Computed values

When WSb2O6 (Fmm2) is calculated with a switching path (energies and Berry phases in r²SCAN), the intrinsic ferroelectric switching field E_sw is 18.0 MV/cm. We ran a switching path (energies and Berry phases in r²SCAN+U) on AlFeO3 (R3c) and found that its intrinsic ferroelectric switching field E_sw is 34.8 MV/cm. When ZnMgO2 (Pna21) is calculated with a switching path (energies and Berry phases in r²SCAN), the intrinsic ferroelectric switching field E_sw is 17.7 MV/cm. When koechlinite (MoBi2O6) is calculated with a switching path (energies and Berry phases in PBEsol), the intrinsic ferroelectric switching field E_sw is 11.4 MV/cm. When Sn2InCuS4 (P21) is calculated with a switching path (energies and Berry phases in r²SCAN+rVV10), the intrinsic ferroelectric switching field E_sw is 12.9 MV/cm. We ran a switching path (energies and Berry phases in r²SCAN+U) on VAlO4 (Cmm2) and found that its intrinsic ferroelectric switching field E_sw is 17.3 MV/cm. When Ti5Zn3Mg2O15 (Cc) is calculated with a switching path (energies and Berry phases in r²SCAN+U), the intrinsic ferroelectric switching field E_sw is 14.5 MV/cm. We ran a switching path (energies and Berry phases in r²SCAN+U) on BaPb3Fe2Nb2O12 (Pmn21) and found that its intrinsic ferroelectric switching field E_sw is 2.5 MV/cm. When In4CuK3Se8 (P21) is calculated with a switching path (energies and Berry phases in r²SCAN+rVV10), the intrinsic ferroelectric switching field E_sw is 35.1 MV/cm. When Sn5P12S5 (Pm) is calculated with a switching path (energies and Berry phases in r²SCAN+rVV10), the intrinsic ferroelectric switching field E_sw is 12.5 MV/cm. We ran a switching path (energies and Berry phases in r²SCAN+U) on Ti2FeLiO6 (R3) and found that its intrinsic ferroelectric switching field E_sw is 21.1 MV/cm. We ran a switching path (energies and Berry phases in r²SCAN) on LiSbO3 (R3c) and found that its intrinsic ferroelectric switching field E_sw is 8.8 MV/cm. We ran a switching path (energies and Berry phases in r²SCAN+U) on Bi8Fe5Cr3O24 (P1) and found that its intrinsic ferroelectric switching field E_sw is 20.0 MV/cm.